- Ir(C2H5)(CO)3···Al(C2H5)2Cl product complex formed by gas-phase ligand exchange between IrCl(CO)3 and Al(C2H5)3, multiplicity = 1: ωB97M-V//ωB97X-D3(BJ) (remark: not checked against measurements) enthalpy relative to the separated reactants at 298 K -139.2 kJ/mol
- the reactant complex of the gas-phase abstraction Sn(CH3)4 + O → Sn(CH2)(CH3)3 + OH, triplet: r2SCAN-D4//ωB97X-D3(BJ) (remark: not checked against measurements) enthalpy relative to the separated reactants at 298 K -4.7 kJ/mol
- prereactive complex in the gas-phase abstraction reaction of RhH(CO)4 with NH2 forming Rh(CO)4 and NH3, multiplicity = 2: PW6B95-D3(BJ)//ωB97X-D3(BJ) (remark: not checked against measurements) enthalpy relative to the separated reactants at 298 K -7.4 kJ/mol
- gas-phase adduct of AlH(CH3)2 with CH3CH2OH preceding protonolysis to Al(CH3CH2O)(CH3)2 and H2, multiplicity = 1: r2SCAN-D4//ωB97X-D3(BJ) (remark: not checked against measurements) enthalpy relative to the separated reactants at 298 K -88.5 kJ/mol
- an intermediate of the gas-phase oxidative addition Rh(Me-amd)(CO) + H2S → RhH(Me-amd)(SH)(CO), singlet, with both the old and the new bonds; Me-amd: N,N'-dimethylacetamidinate: PBE0-D3(BJ)//ωB97X-D3(BJ) (remark: not checked against measurements) enthalpy relative to the separated reactants at 298 K -113.4 kJ/mol
- the reactant complex of the gas-phase ligand exchange MoI4 + SiH(CH3)3 → MoHI3 + SiI(CH3)3, triplet: PW6B95-D3(BJ)//ωB97X-D3(BJ) (remark: not checked against measurements) enthalpy relative to the separated reactants at 298 K -42.9 kJ/mol
- precursor complex in the gas-phase ligand metathesis of TaHBr4 with AlH3 giving TaH2Br3 and AlH2Br, multiplicity = 1: r2SCAN-D4//ωB97X-D3(BJ) (remark: not checked against measurements) enthalpy relative to the separated reactants at 298 K -126.2 kJ/mol
- reactant complex of the gas-phase protolysis Cu(acac)2 + H2O2 → Cu(acac)(OOH) + Hacac, doublet; Hacac: acetylacetone (enol), acac: acetylacetonate: r2SCAN-D4//ωB97X-D3(BJ) (remark: not checked against measurements) enthalpy relative to the separated reactants at 298 K -41.9 kJ/mol
- RuH3Cl···AlH2Cl product complex formed by gas-phase ligand exchange between RuH2Cl2 and AlH3, triplet multiplicity: PBE0-D3(BJ)//ωB97X-D3(BJ) (remark: not checked against measurements) enthalpy relative to the separated reactants at 298 K -185.1 kJ/mol
- reactant complex of the oxidative addition Ir(Me-amd)(CO)2 + SiH2Cl2 → IrH(Me-amd)(SiHCl2)(CO)2 in the gas phase, singlet; Me-amd: N,N'-dimethylacetamidinate: ωB97M-V//ωB97X-D3(BJ) (remark: not checked against measurements) enthalpy relative to the separated reactants at 298 K -26.7 kJ/mol
- pre-reaction complex of Ni(acac)2 with HN(CH3)2 in the gas-phase protolysis giving Ni(N(CH3)2)(acac) and Hacac, triplet; Hacac: acetylacetone (enol), acac: acetylacetonate: PBE0-D3(BJ)//ωB97X-D3(BJ) (ωB97X-V for some structures) (remark: not checked against measurements; a ground state's spin is unsure) enthalpy relative to the separated reactants at 298 K -86.9 kJ/mol
- reactant complex of the gas-phase ligand exchange Ru(dmpd)2 + AlCl3 → Ru(dmpd)Cl + Al(dmpd)Cl2, singlet; dmpd: 2,4-dimethylpentadienyl: r2SCAN-D4//ωB97X-D3(BJ) (remark: not checked against measurements) enthalpy relative to the separated reactants at 298 K -80.4 kJ/mol
- the reactant complex of the gas-phase protolysis MoF5 + CH3CH(CH3)OH → Mo(CH3CH(CH3)O)F4 + HF, doublet: r2SCAN-D4//ωB97X-D3(BJ) (remark: not checked against measurements) enthalpy relative to the separated reactants at 298 K -108.3 kJ/mol
- reactant complex for gas-phase abstraction from Nb(CH3)3Cl2 by atomic hydrogen to give Nb(CH2)(CH3)2Cl2 and H2, multiplicity = 2: PW6B95-D3(BJ)//ωB97X-D3(BJ) (remark: not checked against measurements) enthalpy relative to the separated reactants at 298 K -1.5 kJ/mol
- gas-phase adduct of Ti(CH3)Cl3 with H2O2 preceding protonolysis to Ti(OOH)Cl3 and CH4, multiplicity = 1: PBE0-D3(BJ)//ωB97X-D3(BJ) (remark: not checked against measurements) enthalpy relative to the separated reactants at 298 K -36.4 kJ/mol
- gas-phase adduct of Ru(C6H6) with SiHCl3 preceding oxidative addition to form RuH(SiCl3)(C6H6), triplet multiplicity: PW6B95-D3(BJ)//ωB97X-D3(BJ) (ωB97X-V for some structures) (remark: not checked against measurements) enthalpy relative to the separated reactants at 298 K -16.5 kJ/mol